DFT results

Compound	System	Functional	Remark	Result
the reaction CHCCH* → CHC* + CH* on N/Ti-terminated TiN(100)	-	rev-vdW-DF2	-	C-C distance in the transition state (breaking bond) 1.99 Å; magnitude of the transition state's imaginary frequency (rigid slab) 333 cm-1; net Bader charge on the adsorbate in the transition state -0.43 e; zero-point correction to the forward barrier -0.02 eV
the reaction CCCHCHCCO* → CCHCHCC* + CO* on Mo(111)	-	rev-vdW-DF2	the saddle has no imaginary mode on a rigid slab	C-C distance in the transition state (breaking bond) 2.50 Å; net Bader charge on the adsorbate in the transition state -3.23 e; zero-point correction to the forward barrier -0.05 eV
formation of CH* and C* from CHC* on the Mo/N-terminated (001) facet of β-phase Mo2N	-	rev-vdW-DF2	the saddle has no imaginary mode on a rigid slab; a much lower path may exist	C-C distance in the transition state (breaking bond) 2.00 Å; net Bader charge on the adsorbate in the transition state -1.08 e; zero-point correction to the forward barrier -0.02 eV
the reaction CHCHO* → HCO* + CH* on Rh(211)	-	rev-vdW-DF2	-	C-C distance in the transition state (breaking bond) 1.80 Å; magnitude of the transition state's imaginary frequency (rigid slab) 489 cm-1; net Bader charge on the adsorbate in the transition state -0.53 e; zero-point correction to the forward barrier -0.09 eV
the reaction CH3NC(CH2)NCH3* → CH3NCNCH3* + CH2* on Si-terminated CoSi2(111) precovered with 16.1 Si per nm²	1.12 nm² cell	rev-vdW-DF2	the barrier may be too high, as the path starts above the reactants' lowest state; the surface itself rearranges	C-C distance in the transition state (breaking bond) 2.54 Å; magnitude of the transition state's imaginary frequency (rigid slab) 123 cm-1; net Bader charge on the adsorbate in the transition state -2.66 e; zero-point correction to the forward barrier -0.12 eV
dissociation of star-shaped C4* into CCC* and C* on Ir(211)	star-C4: three bare carbon atoms around a fourth	rev-vdW-DF2	-	C-C distance in the transition state (breaking bond) 2.06 Å; magnitude of the transition state's imaginary frequency (rigid slab) 303 cm-1; net Bader charge on the adsorbate in the transition state -1.13 e; zero-point correction to the forward barrier -0.10 eV
scission of surface-bound CHCHC into surface-bound CHC and CH on the Hf/N termination of HfN(100)	-	rev-vdW-DF2	the program warned about an electronic state	C-C distance in the transition state (breaking bond) 2.03 Å; magnitude of the transition state's imaginary frequency (rigid slab) 506 cm-1; net Bader charge on the adsorbate in the transition state -1.46 e; zero-point correction to the forward barrier -0.11 eV
reaction C2H6* → 2 CH3* on N-terminated ε-TaN(10-11)	-	rev-vdW-DF2	-	C-C distance in the transition state (breaking bond) 2.03 Å; magnitude of the transition state's imaginary frequency (rigid slab) 579 cm-1; net Bader charge on the adsorbate in the transition state -0.44 e; zero-point correction to the forward barrier -0.18 eV
the reaction C2H5* → CH3* + CH2* on Si-terminated IrSi(011) (axes b < a < c)	-	rev-vdW-DF2	-	C-C distance in the transition state (breaking bond) 2.06 Å; magnitude of the transition state's imaginary frequency (rigid slab) 430 cm-1; net Bader charge on the adsorbate in the transition state -0.47 e; zero-point correction to the forward barrier -0.08 eV
surface step CH2C(C)CH(ads) → CH2CC(ads) + CH(ads) on CsCl-structured RuSi(110) with mixed Ru/Si termination	-	rev-vdW-DF2	-	C-C distance in the transition state (breaking bond) 1.93 Å; magnitude of the transition state's imaginary frequency (rigid slab) 442 cm-1; net Bader charge on the adsorbate in the transition state -2.00 e; zero-point correction to the forward barrier -0.11 eV
CFC(O)CCO* → CFCO* + CCO* on Cu(111)	-	rev-vdW-DF2	-	C-C distance in the transition state (breaking bond) 2.25 Å; magnitude of the transition state's imaginary frequency (rigid slab) 215 cm-1; net Bader charge on the adsorbate in the transition state -1.05 e; zero-point correction to the forward barrier -0.05 eV
reaction ring-C6* → chain-C6* on Al/Rh-terminated RhAl(110)	chain-C6: a chain of bare carbon atoms, ring-C6: a ring of bare carbon atoms	rev-vdW-DF2	-	C-C distance in the transition state (breaking bond) 2.01 Å; magnitude of the transition state's imaginary frequency (rigid slab) 413 cm-1; net Bader charge on the adsorbate in the transition state -2.55 e; zero-point correction to the forward barrier -0.05 eV
cyclo[C(CHC)CHCHCHCH](ads) → CHCHC(CHC)CHCH(ads) on Ni(111)	-	rev-vdW-DF2	-	C-C distance in the transition state (breaking bond) 2.06 Å; magnitude of the transition state's imaginary frequency (rigid slab) 372 cm-1; net Bader charge on the adsorbate in the transition state -1.00 e; zero-point correction to the forward barrier -0.10 eV
the reaction CH3CO* → CH3* + CO* on Ru(10-11)	-	rev-vdW-DF2	-	C-C distance in the transition state (breaking bond) 2.03 Å; magnitude of the transition state's imaginary frequency (rigid slab) 417 cm-1; net Bader charge on the adsorbate in the transition state -0.73 e; zero-point correction to the forward barrier -0.09 eV
reaction ring-C6* → chain-C6* on Al/Sc-terminated Al3Sc(111)	chain-C6: a chain of bare carbon atoms, ring-C6: a ring of bare carbon atoms	rev-vdW-DF2	-	C-C distance in the transition state (breaking bond) 2.19 Å; magnitude of the transition state's imaginary frequency (rigid slab) 432 cm-1; net Bader charge on the adsorbate in the transition state -4.21 e; zero-point correction to the forward barrier -0.10 eV
the reaction CCNH2* → CNH2* + C* on Co(0001)	-	rev-vdW-DF2	-	C-C distance in the transition state (breaking bond) 1.91 Å; magnitude of the transition state's imaginary frequency (rigid slab) 381 cm-1; net Bader charge on the adsorbate in the transition state -0.71 e; zero-point correction to the forward barrier -0.04 eV